tetragonal InBSb2 (P-4m2) by PBE -> density of states within about 0.4 eV of the Fermi energy 0.142 states/eV per atom
tetragonal ordered In0.6Ga0.4 (I4/mmm) by PBE+D3(BJ) (remark: doubtful) -> density of states within about 0.4 eV of the Fermi energy 0.379 states/eV per atom
monoclinic ordered Sn0.5Si4.5C (Cm) by rev-vdW-DF2 -> density of states within about 0.4 eV of the Fermi energy 0.264 states/eV per atom
Sn4As3P (Pm-3m), Sb substituting for As, 1 in 12 by PBE -> density of states within about 0.4 eV of the Fermi energy 0.351 states/eV per atom
NbZrO4 (P-4m2), under -2.4% of biaxial strain in the (001) plane by r²SCAN (remark: doubtful) -> density of states within about 0.4 eV of the Fermi energy 0.527 states/eV per atom
rhombohedral TaHfC2 (R-3m), N incorporated on the C sublattice, 25% N doping by PBE -> density of states within about 0.4 eV of the Fermi energy 0.290 states/eV per atom
tetragonal Al2CuAg (P4mm), Li incorporated on the Ag sublattice, 25% Li doping by LDA -> density of states within about 0.4 eV of the Fermi energy 0.343 states/eV per atom
rock-salt ScS by rev-vdW-DF2 -> density of states within about 0.4 eV of the Fermi energy 0.504 states/eV per atom
monoclinic Al5Co2 (C2/m), Fe incorporated on the Co sublattice, 25% Fe doping by PW91 -> density of states within about 0.4 eV of the Fermi energy 0.451 states/eV per atom
trigonal W3NbS2Se6 (P3m1), neutral W vacancy (site 1 of 3), 36-atom supercell by GFN1-xTB (tight binding) -> density of states within about 0.4 eV of the Fermi energy 0.533 states/eV per atom
SrCu2O3 (Cmmm), neutral Li interstitial, 36-atom cell by WC -> density of states within about 0.4 eV of the Fermi energy 0.307 states/eV per atom
trigonal VMoS2Te2 (P3m1), neutral Te-on-Mo antisite defect, 24-atom supercell by LDA -> density of states within about 0.4 eV of the Fermi energy 0.512 states/eV per atom, spin polarisation near the Fermi level -14.65 %, total magnetization of the cell 2.685 μB, highest spin moment of any atom 0.738 μB
tetragonal MoRuK2O6 (P4/mmm) by PBE -> density of states within about 0.4 eV of the Fermi energy 0.345 states/eV per atom
trigonal NbTaTiC3 (P3m1), vanadium incorporated on the Ta sublattice, on 1 of 4 sublattice sites by LDA -> density of states within about 0.4 eV of the Fermi energy 0.349 states/eV per atom
orthorhombic ordered Sn0.5625Si0.4375 (Cmm2), B incorporated on the Si sublattice (site 4 of 4), 7.14% B doping by PBEsol+D3(BJ) -> density of states within about 0.4 eV of the Fermi energy 0.120 states/eV per atom
trigonal Co7Rh3 (P3m1), Fe incorporated on the Co sublattice (site 2 of 7), 4.76% Fe doping by PBEsol -> density of states within about 0.4 eV of the Fermi energy 1.209 states/eV per atom, spin polarisation near the Fermi level -20.79 %, total magnetization of the cell 37.94 μB, highest spin moment of any atom 2.514 μB